Computed values

[optB88-vdW//rev-vdW-DF2] Si2H6* on Si/Ti-terminated Ti5Si3(0001) (remark: the same calculation in rev-vdW-DF2 missed its lab check on binding energies; the program warned about an electronic state): harmonic free energy of adsorption at 10 Pa (200 °C) = -1.21 eV, harmonic free energy of adsorption at 10 Pa (300 °C) = -0.95 eV, harmonic free energy of adsorption at 10 Pa (400 °C) = -0.70 eV